Simulation summary

Cs3 Cu1 S4 Si2 Te2 [C2/c] / r²SCAN+rVV10 / mean surface energy of the equilibrium shape 0.22 J/m² / share of the equilibrium shape on its main form of face 35 % / flatness of the equilibrium shape 1.29 / elongation of the equilibrium shape 1.7 / sphericity of the equilibrium shape 0.85 / formation energy of a 5 nm particle -0.874 eV per atom
Bi4 K3 Nb4 W18 [P4/mmm] / r²SCAN+rVV10 / mean surface energy of the equilibrium shape 0.46 J/m² / share of the equilibrium shape on its main form of face 83 % / flatness of the equilibrium shape 8.95 / elongation of the equilibrium shape 1 / sphericity of the equilibrium shape 0.46
As1 Te2 Zn3 [Cmc2₁] / r²SCAN+rVV10 / mean surface energy of the equilibrium shape 0.47 J/m² / share of the equilibrium shape on its main form of face 30 % / flatness of the equilibrium shape 1.01 / elongation of the equilibrium shape 1.09 / sphericity of the equilibrium shape 0.93 / formation energy of a 5 nm particle -0.221 eV per atom
C2 Ga2 Ta3 [P6₃/mmc] / DFT-r2SCAN / mean surface energy of the equilibrium shape 1.84 J/m² / share of the equilibrium shape on its main form of face 46 % / flatness of the equilibrium shape 1 / elongation of the equilibrium shape 1.01 / sphericity of the equilibrium shape 0.91 / formation energy of a 5 nm particle -0.323 eV per atom
Sc1 Si4 Te4 Zr3 [P4mm] / r²SCAN+rVV10 / mean surface energy of the equilibrium shape 0.53 J/m² / share of the equilibrium shape on its main form of face 69 % / flatness of the equilibrium shape 4.55 / elongation of the equilibrium shape 1 / sphericity of the equilibrium shape 0.65 / formation energy of a 5 nm particle -0.760 eV per atom
C1 N1 Ti1 V1 [R3m] / DFT-r2SCAN / mean surface energy of the equilibrium shape 1.44 J/m² / share of the equilibrium shape on its main form of face 100 % / flatness of the equilibrium shape 1 / elongation of the equilibrium shape 1 / sphericity of the equilibrium shape 0.81 / formation energy of a 5 nm particle -1.061 eV per atom
F6 In1 Ta1 [R3̄] / DFT-r2SCAN / mean surface energy of the equilibrium shape 0.09 J/m² / flatness of the equilibrium shape 1.11 / elongation of the equilibrium shape 1 / sphericity of the equilibrium shape 0.94 / formation energy of a 5 nm particle -3.120 eV per atom
As3 Cs1 Si21 [Pm] / DFT-r2SCAN / mean surface energy of the equilibrium shape 0.49 J/m² / share of the equilibrium shape on its main form of face 69 % / flatness of the equilibrium shape 4.28 / elongation of the equilibrium shape 1.01 / formation energy of a 5 nm particle 0.091 eV per atom
NaSr6Ni8Ir2Zn3Si2 [P-3m1] / r²SCAN+rVV10 / mean surface energy of the equilibrium shape 0.61 J/m² / share of the equilibrium shape on its main form of face 66 % / flatness of the equilibrium shape 3.55 / elongation of the equilibrium shape 1 / sphericity of the equilibrium shape 0.69 / formation energy of a 5 nm particle -0.127 eV per atom
Ba2 Li6 Sr1 Te6 [R3̄] / r²SCAN+rVV10 / mean surface energy of the equilibrium shape 0.35 J/m² / share of the equilibrium shape on its main form of face 81 % / flatness of the equilibrium shape 1.1 / elongation of the equilibrium shape 1 / sphericity of the equilibrium shape 0.84 / formation energy of a 5 nm particle -1.432 eV per atom
brannerite-type MgV2O6 [C2/m] / r²SCAN+U / mean surface energy of the equilibrium shape 0.70 J/m² / share of the equilibrium shape on its main form of face 24 % / flatness of the equilibrium shape 1.37 / elongation of the equilibrium shape 1.02 / sphericity of the equilibrium shape 0.90 / formation energy of a 5 nm particle -2.471 eV per atom
Hg1 Se22 Sn11 [P1̄] / r²SCAN+rVV10 / mean surface energy of the equilibrium shape 0.27 J/m² / share of the equilibrium shape on its main form of face 49 % / flatness of the equilibrium shape 2.87 / elongation of the equilibrium shape 1.03 / sphericity of the equilibrium shape 0.77 / formation energy of a 5 nm particle -0.337 eV per atom
FeB-type HfSi / DFT-r2SCAN / mean surface energy of the equilibrium shape 1.81 J/m² / share of the equilibrium shape on its main form of face 38 % / flatness of the equilibrium shape 1.04 / elongation of the equilibrium shape 1.18 / sphericity of the equilibrium shape 0.92 / formation energy of a 5 nm particle -0.608 eV per atom
Al6 Cd1 Ga3 Hg3 Ir8 Pd3 [Pmm2] / DFT-r2SCAN / mean surface energy of the equilibrium shape 0.72 J/m² / share of the equilibrium shape on its main form of face 67 % / flatness of the equilibrium shape 3.94 / elongation of the equilibrium shape 1.01 / sphericity of the equilibrium shape 0.66 / formation energy of a 5 nm particle -0.573 eV per atom
Ba3 O1 Si1 [Cmcm] / r²SCAN+rVV10 / mean surface energy of the equilibrium shape 0.51 J/m² / share of the equilibrium shape on its main form of face 29 % / flatness of the equilibrium shape 1.49 / elongation of the equilibrium shape 1.05 / sphericity of the equilibrium shape 0.91 / formation energy of a 5 nm particle -1.210 eV per atom
As2 Cd1 Sn1 [R3m] / r²SCAN+rVV10 / mean surface energy of the equilibrium shape 0.55 J/m² / flatness of the equilibrium shape 1.18 / elongation of the equilibrium shape 1 / sphericity of the equilibrium shape 0.92 / formation energy of a 5 nm particle 0.014 eV per atom
Ag1 Ba4 Br2 O6 Pd2 [I4/mmm] / r²SCAN+rVV10 / mean surface energy of the equilibrium shape 0.45 J/m² / share of the equilibrium shape on its main form of face 68 % / flatness of the equilibrium shape 4.44 / elongation of the equilibrium shape 1 / formation energy of a 5 nm particle -1.836 eV per atom
Co2 Ni5 O14 Sr1 [P1̄] / r²SCAN+U / mean surface energy of the equilibrium shape 0.84 J/m² / share of the equilibrium shape on its main form of face 55 % / flatness of the equilibrium shape 2.92 / elongation of the equilibrium shape 1.03 / sphericity of the equilibrium shape 0.73 / formation energy of a 5 nm particle -0.992 eV per atom
La4Ga3Si3ClF [R3m] / r²SCAN+rVV10 / mean surface energy of the equilibrium shape 0.61 J/m² / share of the equilibrium shape on its main form of face 57 % / flatness of the equilibrium shape 2.68 / elongation of the equilibrium shape 1 / sphericity of the equilibrium shape 0.76 / formation energy of a 5 nm particle -1.283 eV per atom
rutile-type ZrO₂ [P4₂/mnm] / DFT-r2SCAN / mean surface energy of the equilibrium shape 1.31 J/m² / share of the equilibrium shape on its main form of face 43 % / flatness of the equilibrium shape 1 / elongation of the equilibrium shape 1.3 / sphericity of the equilibrium shape 0.92 / formation energy of a 5 nm particle -3.543 eV per atom [experiment: ZrO2 (phase not stated): mean surface energy = 0.6 J/m²]
B2 Hf4 In1 N1 Pb1 Tl1 [R3m] / DFT-r2SCAN / mean surface energy of the equilibrium shape 0.64 J/m² / share of the equilibrium shape on its main form of face 72 % / flatness of the equilibrium shape 4.64 / elongation of the equilibrium shape 1 / sphericity of the equilibrium shape 0.63 / formation energy of a 5 nm particle -0.623 eV per atom
O6 Sr4 Ti1 [I4/mmm] / DFT-r2SCAN / mean surface energy of the equilibrium shape 0.77 J/m² / share of the equilibrium shape on its main form of face 50 % / flatness of the equilibrium shape 1.07 / elongation of the equilibrium shape 1 / sphericity of the equilibrium shape 0.84 / formation energy of a 5 nm particle -3.097 eV per atom
L12 TiAl3 [Pm-3m] / DFT-r2SCAN / mean surface energy of the equilibrium shape 1.09 J/m² / share of the equilibrium shape on its main form of face 96 % / flatness of the equilibrium shape 1 / elongation of the equilibrium shape 1 / sphericity of the equilibrium shape 0.86 / formation energy of a 5 nm particle -0.262 eV per atom
Cd1 Cu2 Ge1 S2 Se2 [C2] / r²SCAN+rVV10 / mean surface energy of the equilibrium shape 0.62 J/m²